formula	space group	system	theory	remark	result
surface-hydroxylated m-ZrO$_2$(-111) (4.5 OH_br/nm²)	-	surface O atom (bonded to 3 Zr, and to Hf of the adsorbate; 0.9 Å below the adsorbate-free surface's top heavy atom) beside the adsorbed product of the step O-H* + Hf(NEtMe)4 → O-Hf(NEtMe)3* + HNEtMe, adsorption density 0.75 nm⁻²	r2SCAN on r2SCAN+rVV10 geometries	the product may have lower forms	ground-state q$_{Bader}$(O) -1.37 e; final-state Bader charge of O, including the core-hole charge -0.84 e
OH-terminated α-cristobalite SiO$_2$(101) bearing 4.9 single Si–OH groups per square nanometer	-	surface O atom (bonded to Si, and to C of the adsorbate; 0.3 Å below the adsorbate-free surface's top heavy atom) beside reacted CH2 (turned into CH3 (with H from the slab, on O)), adsorption density 0.61 nm⁻²	r2SCAN on r2SCAN+rVV10 geometries	other products may be lower	ground-state q$_{Bader}$(O) -1.40 e; final-state Bader charge of O, including the core-hole charge -0.78 e
gaseous benzaldehyde	-	O atom (bonded to C), isolated molecule	r2SCAN on r2SCAN+rVV10 geometries	-	ground-state q$_{Bader}$(O) -1.13 e; final-state Bader charge of O, including the core-hole charge -0.66 e
H-covered Si(100)-p(2×1) with all dimers doubly occupied (one H per dimer Si)	-	O atom (in H2O, which has no bond to the surface; bonded to 2 H; donating an H bond to O) of reacted H2O2 (split into O (on Si) and H2O (with no bond to the surface)), adsorption density 0.85 nm⁻²	r2SCAN on r2SCAN+rVV10 geometries	other products may be lower	ground-state q$_{Bader}$(O) -1.25 e; final-state Bader charge of O, including the core-hole charge -0.87 e; core-hole-induced increase in the adsorbate's Bader electron count (overestimates CT) 0.11
bixbyite In$_2$O$_3$	Ia-3, No. 206	$\mathrm{H_{i}}$, charge state +1	DFT (r2SCAN)	-	⟨q$_{Bader}$⟩ over 2 O atoms at 3.8 Å from the defect centre -1.28 e
Ir(111)-(2×2) with 0.25 ML of O in fcc sites	-	surface O atom (bonded to H and 2 Ir; 0.4 Å above the adsorbate-free surface's top heavy atom) beside the adsorbed product of the step RuCp2 → C10H9Ru* + H* (RuCp2 dissociates at a C-H bond of a ring), adsorption density 0.98 nm⁻²	r2SCAN on r2SCAN+rVV10 geometries	the product may have lower forms	ground-state q$_{Bader}$(O) -1.05 e; final-state Bader charge of O, including the core-hole charge -0.81 e
pristine monoclinic HfO$_2$(-111)	-	surface O atom (bonded to 3 Hf, and to Hf of the adsorbate; 0.5 Å below the adsorbate-free surface's top heavy atom; one of 2 alike) beside the adsorbed product of the step Hf(NEtMe)4 → Hf(NEtMe)3* + NEtMe*, adsorption density 0.76 nm⁻²	r2SCAN on r2SCAN+rVV10 geometries	the product may have lower forms	ground-state q$_{Bader}$(O) -1.37 e; final-state Bader charge of O, including the core-hole charge -0.84 e
monoclinic InGaZnO$_4$	P2/m, No. 10	$\mathrm{Ag_{Ga}}$, Ga and Zn ordered in rows, charge 0, atom: O with 1 Ag at 1.99 Å and 3 In at 2.23 to 2.26 Å, 2.0 Å from the defect	DFT (r2SCAN)	-	O Bader charge q (ground state) -1.12 e; Δq$_{Bader}$(O) relative to the pristine bulk 0.18 e
beta-Ga$_2$O$_3$	-	$\mathrm{P_{O}}$, charge +1, on the O site with 3 Ga at 1.84 to 1.94 Å, atom: O with 1 P at 1.74 Å and 2 Ga at 2.00 Å, 1.7 Å from the defect	DFT (r2SCAN)	-	O Bader charge q (ground state) -1.39 e; Δq$_{Bader}$(O) relative to the pristine bulk -0.09 e
clean (10-10) surface of wurtzite ZnO	-	O atom (in ClMoO2; bonded to Mo, and to Zn of the surface) of the adsorbed product of the step MoO2Cl2 → MoO2Cl* + Cl*, adsorption density 0.75 nm⁻²	r2SCAN on r2SCAN+rVV10 geometries	the product may have lower forms; less sure, as electrons probably drifted into a level that the hole pulls down	final-state Bader charge of O, including the core-hole charge -0.63 e; core-hole-induced increase in the adsorbate's Bader electron count (overestimates CT) 0.48
bare TiN(100) surface	-	O atom (bonded to H and C, and to Ti of the surface; donating an H bond to N) of intact adsorbed EtOH, adsorption density 0.86 nm⁻²	r2SCAN on r2SCAN+rVV10 geometries	the hole is probably overscreened in this small cell	final-state Bader charge of O, including the core-hole charge -0.87 e; core-hole-induced increase in the adsorbate's Bader electron count (overestimates CT) 0.56
hydroxylated α-Al2O3(0001), with 15.3 bridging OH per nm²	-	surface O atom (bonded to H and 2 Al, and to Al of the adsorbate; donating 2 H bonds to O; level with the adsorbate-free surface's top heavy atom; one of 2 alike) beside the adsorbed product of the step O-AlMe(OiPr)* + H2O → O-Al(OH)(OiPr)* + CH4 (earlier: AlMe2(OiPr) monomer binds at O-H and loses Me as CH4), coverage 0.73 per nm²	r2SCAN on r2SCAN+rVV10 geometries	the product may have lower forms	ground-state q$_{Bader}$(O) -1.53 e; final-state Bader charge of O, including the core-hole charge -1.10 e; CLS_max − CLS_min for O 1s over like atoms (initial state) 0.33 eV
Si2N2O	Cmc21	Sn on Si's site, charge 0, atom: O with 1 Si at 1.62 Å and 1 Sn at 1.92 Å, 1.9 Å from the defect	DFT (r2SCAN)	-	O Bader charge q (ground state) -1.45 e; Δq$_{Bader}$(O) relative to the pristine bulk 0.19 e
clean (101)-oriented anatase-type TiO$_2$ surface	-	O atom (bonded to Mo) of intact adsorbed MoO2Cl2, adsorption density 0.86 nm⁻²	r2SCAN on r2SCAN+rVV10 geometries	partly dissociated, with a bond stretched by over 18%	ground-state q$_{Bader}$(O) -0.72 e; final-state Bader charge of O, including the core-hole charge -0.47 e; core-hole-induced increase in the adsorbate's Bader electron count (overestimates CT) 0.33
amorphous HfO2 between TiN(001) electrodes with 5.2 more O per nm²	-	O atom (bonded to 2 Hf at 2.05 to 2.07 Å and 1 Ti at 2.13 Å; 2.4 Å from the defect's centre; 2.1 Å into the amorphous HfO2 from the electrode's outer plane) at interstitial O (1.5 Å into the amorphous HfO2 from the electrode's outer plane) in a stack	DFT (r2SCAN)	one small model of the interface; the stack has a lower, rebuilt form; includes a wider rearrangement of the stack; atoms move off their sites	q$_{Bader}$(O) in the ground state -1.32 e; electron gain on the core-hole atom in bands within about 1 eV of the Fermi level -0.01
rutile SnO$_2$	-	$\mathrm{S_{O}}$, charge state 0	DFT (r2SCAN)	-	⟨q$_{Bader}$⟩ over 2 O atoms at 4.3 Å from the defect centre -1.28 e; ⟨q$_{Bader}$⟩ over 2 O atoms at 5.2 Å from the defect centre -1.29 e